Calculated properties

gaseous OsI2, name: osmium diiodide / CCSD(T)//ωB97X-D3(BJ) (remark: not checked against measurements; probably a little low, as the bonds to iodine come out too short) / vertical electron affinity: 2.80 eV / anion vertical detachment energy: 2.87 eV
gaseous TiI3, name: titanium triiodide / ωB97M-V//ωB97X-D3(BJ) (remark: not checked against measurements; probably a little low, as the bonds to iodine come out too short) / vertical electron affinity: 2.34 eV
gaseous AuO, name: gold monoxide / ωB97M-V//ωB97X-D3(BJ) (remark: not checked against measurements; unsure, as CCSD(T) disagrees) / vertical electron affinity: 2.03 eV / anion vertical detachment energy: 2.06 eV
gaseous Ni(EtCp)H, name: (ethylcyclopentadienyl)hydridonickel / PBE0-D3(BJ)//ωB97X-D3(BJ) (remark: not checked against measurements; the double hybrid and the other functionals disagree) / vertical electron affinity: 0.89 eV / adiabatic electron affinity: 1.12 eV
gaseous MoCp(CO)(NO), name: carbonyl(cyclopentadienyl)(nitrosyl)molybdenum / ωB97M-V//ωB97X-D3(BJ) (remark: not checked against measurements) / vertical electron affinity: 1.13 eV / adiabatic electron affinity: 1.53 eV / anion vertical detachment energy: 2.01 eV
gaseous BH2(CF3), name: (trifluoromethyl)borane / PBE0-D3(BJ)//ωB97X-D3(BJ) (remark: not checked against measurements) / vertical electron affinity: 0.80 eV / adiabatic electron affinity: 1.08 eV / anion vertical detachment energy: 1.34 eV
gaseous MoCp, name: (cyclopentadienyl)molybdenum / CCSD(T)//ωB97X-D3(BJ) (remark: not checked against measurements) / vertical electron affinity: 0.98 eV / adiabatic electron affinity: 1.12 eV / anion vertical detachment energy: 1.22 eV
gaseous SiS2, name: silicon disulfide / CCSD(T)//ωB97X-D3(BJ) (remark: not checked against measurements) / vertical electron affinity: 0.66 eV / adiabatic electron affinity: 1.81 eV / anion vertical detachment energy: 2.60 eV
gaseous TeI, name: tellurium monoiodide / B2GP-PLYP-D3(BJ)//ωB97X-D3(BJ) (remark: not checked against measurements; probably a little low, as the bonds to iodine come out too short) / vertical electron affinity: 2.16 eV / anion vertical detachment energy: 2.28 eV
gaseous Nb(NtBu), name: (tert-butylimido)niobium / CCSD(T)//ωB97X-D3(BJ) (remark: not checked against measurements; spin-contaminated) / vertical electron affinity: 0.99 eV / adiabatic electron affinity: 1.05 eV / anion vertical detachment energy: 1.04 eV
gaseous [AlBr3]2, name: aluminium tribromide dimer / ωB97M-V//ωB97X-D3(BJ) (remark: not checked against measurements) / vertical electron affinity: 0.11 eV / adiabatic electron affinity (the anion is rearranged): 1.67 eV / anion vertical detachment energy (the anion is rearranged): 4.46 eV
gaseous Os(OH)2, name: dihydroxoosmium / B2GP-PLYP-D3(BJ)//ωB97X-D3(BJ) (remark: not checked against measurements; includes a large, rough spin-orbit shift; a ground state's spin is unsure) / vertical electron affinity: 0.96 eV / adiabatic electron affinity: 1.51 eV
gaseous CuCl(py), name: chloro(pyridine)copper / B2GP-PLYP-D3(BJ)//ωB97X-D3(BJ) (remark: not checked against measurements) / vertical electron affinity: 0.44 eV / adiabatic electron affinity: 0.73 eV / anion vertical detachment energy: 0.81 eV
gaseous Al(CF3)Cl2, name: dichloro(trifluoromethyl)aluminium / PBE0-D3(BJ)//ωB97X-D3(BJ) (remark: not checked against measurements) / vertical electron affinity: 0.33 eV / adiabatic electron affinity: 1.70 eV / anion vertical detachment energy: 2.86 eV
gaseous RuH, name: ruthenium monohydride / ωB97M-V//ωB97X-D3(BJ) (remark: not checked against measurements; spin-contaminated) / vertical electron affinity: 0.65 eV / adiabatic electron affinity: 0.66 eV / anion vertical detachment energy: 0.65 eV
gaseous TiI, name: titanium monoiodide / B2GP-PLYP-D3(BJ)//ωB97X-D3(BJ) (remark: not checked against measurements; probably a little low, as the bonds to iodine come out too short) / vertical electron affinity: 1.16 eV / anion vertical detachment energy: 1.30 eV
gaseous IrI(CO)2, name: dicarbonyliodoiridium / PBE0-D3(BJ)//ωB97X-D3(BJ) (remark: not checked against measurements; probably a little low, as the bonds to iodine come out too short) / vertical electron affinity: 1.80 eV / anion vertical detachment energy: 2.67 eV
gaseous CrOBr3, name: tribromooxochromium / PBE0-D3(BJ)//ωB97X-D3(BJ) (remark: not checked against measurements) / vertical electron affinity: 3.94 eV / adiabatic electron affinity: 4.37 eV
gaseous MoI2, name: molybdenum diiodide / r2SCAN-D4//ωB97X-D3(BJ) (remark: not checked against measurements; probably a little low, as the bonds to iodine come out too short) / vertical electron affinity: 2.11 eV / anion vertical detachment energy: 2.79 eV
gaseous VBr3, name: vanadium tribromide / CCSD(T)//ωB97X-D3(BJ) (remark: not checked against measurements) / vertical electron affinity: 2.67 eV / adiabatic electron affinity: 3.08 eV / anion vertical detachment energy: 3.61 eV
gaseous Mo(iPrCp)2, name: bis(isopropylcyclopentadienyl)molybdenum / r2SCAN-D4//ωB97X-D3(BJ) (remark: not checked against measurements) / vertical electron affinity: 0.33 eV / adiabatic electron affinity: 0.56 eV / anion vertical detachment energy: 0.68 eV
gaseous HfCl, name: hafnium monochloride / CCSD(T)//ωB97X-D3(BJ) (remark: not checked against measurements; not a one-electron transition, so may not be a spectrum's first strong band) / vertical electron affinity: 0.37 eV
gaseous IrI, name: iridium monoiodide / B2GP-PLYP-D3(BJ)//ωB97X-D3(BJ) (remark: not checked against measurements; includes a large, rough spin-orbit shift; spin-contaminated; probably a little low, as the bonds to iodine come out too short) / vertical electron affinity: 1.64 eV
gaseous ZrI, name: zirconium monoiodide / CCSD(T)//ωB97X-D3(BJ) (remark: not checked against measurements; a ground state's spin is unsure; probably a little low, as the bonds to iodine come out too short) / vertical electron affinity: 1.31 eV
gaseous MoH2F3, name: trifluorodihydridomolybdenum / CCSD(T)//ωB97X-D3(BJ) (remark: not checked against measurements; spin-contaminated) / vertical electron affinity: 1.00 eV
gaseous GaBrI, name: bromoiodogallium / r2SCAN-D4//ωB97X-D3(BJ) (remark: not checked against measurements; probably a little low, as the bonds to iodine come out too short) / vertical electron affinity: 2.35 eV / anion vertical detachment energy: 3.40 eV
gaseous GeHI2, name: diiodogermyl radical / r2SCAN-D4//ωB97X-D3(BJ) (remark: not checked against measurements; probably a little low, as the bonds to iodine come out too short) / vertical electron affinity: 2.24 eV / anion vertical detachment energy: 3.39 eV
gaseous NiBr2, name: nickel dibromide / CCSD(T)//ωB97X-D3(BJ) (remark: not checked against measurements; not a one-electron transition, so may not be a spectrum's first strong band) / vertical electron affinity: 3.14 eV / anion vertical detachment energy: 3.30 eV